cubic HfOZr₃ (Pm3̄m) | linear response in r²SCAN | λep (r2SCAN) 0.43
ilmenite sodium bismuthate(V) | r2SCAN | theoretical density 6.49 g/cm^3 | E_hull (compound itself excluded from the hull) -20 meV/atom | cohesive energy of the solid 3.65 eV per atom [lab value: density 6.5 g/cm³ (given as relative density)]
monoclinic Bi₂F₄O (C2/c) | phonons at Γ and the response to a field (r²SCAN) | low-frequency dielectric constant used as input to AMSET 28.8 | effective polar optical phonon energy ħω_po 48 meV
Cu2MgGeTe4 (I-4) | r²SCAN+rVV10 | B0 52 GPa